Calculated properties

Ta(NMe2)5 adsorbed on amorphous InGaZnO4 with 6.9 OH per nm², coverage 0.86 per nm², reacted: TaC10H31N5 (with H from the surface, on Ga and O) by ωB97M-V//r²SCAN+rVV10 (remark: not checked against measurements; one small patch, and a learned potential made the glass; the surface is metastable, as it has a lower form; other products may be lower) => reactive chemisorption energy, gas-phase reference (negative = exothermic) -2.10 eV
ZrCp(NMe2)3 adsorbed on α-cristobalite SiO2(101) with 4.9 single silanols per nm², coverage 0.61 per nm², reacted: ZrC11H24N3 (with H from the surface, on O) by HSE06-D3//r²SCAN+rVV10 (remark: the same calculation in r2SCAN+rVV10 missed its lab check; other products may be lower) => reactive chemisorption energy, gas-phase reference (negative = exothermic) -2.31 eV
SiCl4 adsorbed on hydroxylated tetragonal SrTiO3(001), SrO-terminated, with 3.3 OH bridging two Sr and 3.3 lattice OH per nm², coverage 0.83 per nm², reacted: split into SiCl3 (on O and Sr) and Cl (on Sr), 1 Si-Cl bond opened by RPBE-D3//r²SCAN+rVV10 (remark: not checked against measurements; the real surface's reconstruction is left out; the surface is metastable, as it has a lower form; other products may be lower) => reactive chemisorption energy, gas-phase reference (negative = exothermic) -2.93 eV
AlCl3 on an otherwise clean Ru(0001) surface, coverage 0.99 per nm², reacted: split into AlCl2 (on Ru) and Cl (on Ru), 1 Al-Cl bond opened by r²SCAN+rVV10 (remark: this method missed its lab check; counts from the monomer, though the vapour can be largely dimers; other products may be lower) => reactive chemisorption energy, gas-phase reference (negative = exothermic) -2.96 eV
HCl adsorbed on bare Ge(100), with buckled dimers (p(2×2)), coverage 0.78 per nm², reacted: split into Cl (on Ge) and H (on Ge), 1 Cl-H bond opened by r²SCAN+rVV10 (remark: this method missed its lab check; other products may be lower) => reactive chemisorption energy, gas-phase reference (negative = exothermic) -1.96 eV
SiMe2Cl2 adsorbed on bare anatase TiO2(101), coverage 0.86 per nm², reacted: split into SiC2H6Cl (on O and Ti) and Cl (on Ti), 1 Si-Cl bond opened by ωB97M-V//r²SCAN+rVV10 (remark: not checked against measurements; other products may be lower) => reactive chemisorption energy, gas-phase reference (negative = exothermic) -1.57 eV
O2 adsorbed on bare TiN(111), ending in Ti, coverage 1.08 per nm², reacted: split into 2 × O (on Ti), 1 O-O bond opened by vdW-DF2 (remark: the same calculation in r2SCAN+rVV10 missed its lab check) => reactive chemisorption energy, gas-phase reference (negative = exothermic) -11.69 eV
InI3 on an otherwise clean Cu(111) surface, coverage 1.14 per nm², reacted: split into In (on Cu) and 3 × I (on Cu), 3 I-In bonds opened by vdW-DF2 (remark: the same calculation in r2SCAN+rVV10 missed its lab check; counts from the monomer, though the vapour can be largely dimers; other products may be lower) => reactive chemisorption energy, gas-phase reference (negative = exothermic) -2.52 eV
AlCl3 adsorbed at the fluorinated (10-10) face of wurtzite ZnO, 11.9 F per square nanometre, coverage 0.75 per nm², reacted: split into AlCl2 (on F and O) and Cl (on Zn), 1 Al-Cl bond opened by ωB97M-V//r²SCAN+rVV10 (remark: not checked against measurements; counts from the monomer, though the vapour can be largely dimers; the surface is metastable, as it has a lower form; other products may be lower) => reactive chemisorption energy, gas-phase reference (negative = exothermic) -2.95 eV
NH3 adsorbed on chlorinated α-Al2O3(0001), with 5.1 terminal Cl and 5.1 bridging OH per nm², coverage 0.73 per nm², reacted: NH4 (with H from the surface, unbound) by ωB97M-V//r²SCAN+rVV10 (remark: not checked against measurements; other products may be lower) => reactive chemisorption energy, gas-phase reference (negative = exothermic) -1.66 eV
MeSO3H adsorbed on β-Si3N4(0001) with 6.0 NH2 and 6.0 NH per nm², coverage 0.67 per nm², reacted: split into CH3SO3 (unbound) and H (on N), 1 O-H bond opened by RPBE-D3//r²SCAN+rVV10 (remark: not checked against measurements; other products may be lower) => reactive chemisorption energy, gas-phase reference (negative = exothermic) -1.55 eV
ZnEt2 adsorbed on Ir(111), with a quarter layer of O in fcc hollows (2×2), coverage 0.98 per nm², reacted: split into ZnC2H5 (on Ir) and C2H5 (on Ir), 1 Zn-C bond opened by vdW-DF2 (remark: not checked against measurements) => reactive chemisorption energy, gas-phase reference (negative = exothermic) -1.70 eV